Simulation summary

MnPdGa2 (space group P4/mmm), (110) surface, 3.9 Å film; PBEsol+DMFT; largest long-lived d-shell local moment in the paramagnetic state 3.356 μ_B; largest instantaneous d-shell moment m_inst 3.536 μ_B
MnGa4 (space group R-3m); PBEsol+DMFT; largest long-lived d-shell local moment in the paramagnetic state 0.659 μ_B; largest instantaneous d-shell moment m_inst 1.987 μ_B
(11-20)-oriented Tl2CrF6 surface (space group P-3m1, #164), 8.7 Å film; PBEsol+DMFT; largest long-lived d-shell local moment in the paramagnetic state 2.881 μ_B; largest instantaneous d-shell moment m_inst 3.016 μ_B
FeRh2Pt (space group P4/mmm, #123); PBEsol+DMFT; largest long-lived d-shell local moment in the paramagnetic state 2.758 μ_B; largest instantaneous d-shell moment m_inst 2.961 μ_B
PtNiGa (space group P-1, #2); PBEsol+DMFT; largest long-lived d-shell local moment in the paramagnetic state 0.157 μ_B; largest instantaneous d-shell moment m_inst 0.997 μ_B; m*/m_band 1.435
Pd4NiCu3 (space group P4/mmm, #123), point defect Va_Cu⁰ (site 3 of 3), 32-atom cell; PBEsol+DMFT; largest long-lived d-shell local moment in the paramagnetic state 0.913 μ_B; largest instantaneous d-shell moment m_inst 1.060 μ_B
In2MnTeO8 (space group Cmmm, #65); PBEsol+DMFT; largest long-lived d-shell local moment in the paramagnetic state 3.000 μ_B; largest instantaneous d-shell moment m_inst 3.192 μ_B
CsTiO6I (space group C2, #5); PBEsol+DMFT; largest long-lived d-shell local moment in the paramagnetic state 0.018 μ_B; largest instantaneous d-shell moment m_inst 1.146 μ_B
BaCrS3 (space group P63/mmc, #194), point defect Sb_Cr, 1 in 6; PBEsol+DMFT; largest long-lived d-shell local moment in the paramagnetic state 2.152 μ_B; largest instantaneous d-shell moment m_inst 2.650 μ_B
Ta5V2C7 (space group R-3m, #166); PBEsol+DMFT; largest long-lived d-shell local moment in the paramagnetic state 0.194 μ_B; largest instantaneous d-shell moment m_inst 1.776 μ_B
Sc3TiCo16Au4 (space group P-43m); PBEsol+DMFT; largest long-lived d-shell local moment in the paramagnetic state 0.829 μ_B; largest instantaneous d-shell moment m_inst 1.630 μ_B; m*/m_band 2.384
CoAl3 (space group P63/mmc), (0001) surface, 3.7 Å film; PBEsol+DMFT; largest long-lived d-shell local moment in the paramagnetic state 0.255 μ_B; largest instantaneous d-shell moment m_inst 1.374 μ_B; m*/m_band 1.263
CoNi3Cu4 (space group P4mm); PBEsol+DMFT; largest long-lived d-shell local moment in the paramagnetic state 1.372 μ_B; largest instantaneous d-shell moment m_inst 1.755 μ_B
InSb (space group Cmcm, #63), point defect Mn_In (site 1 of 2), 16.7% Mn; PBEsol+DMFT; largest long-lived d-shell local moment in the paramagnetic state 4.109 μ_B; largest instantaneous d-shell moment m_inst 4.169 μ_B
Hf4IrCo3 (space group R-3m, #166); PBEsol+DMFT; largest long-lived d-shell local moment in the paramagnetic state 0.731 μ_B; largest instantaneous d-shell moment m_inst 1.546 μ_B
Cu2CrS4 (space group P-42m, #111); PBEsol+DMFT; largest long-lived d-shell local moment in the paramagnetic state 0.065 μ_B; largest instantaneous d-shell moment m_inst 1.860 μ_B